{"formula": "IrY₂CaO₆", "sg": "P2₁/c", "xc": "r2SCAN shifted to the HSE06 gap", "refractive index at 589 nm at 30° to the c axis": 1.93, "refractive index at 589 nm in a direction 32° from the b axis": 2.06, "principal refractive index at 589 nm (axis close to the bc-plane normal)": 2.18}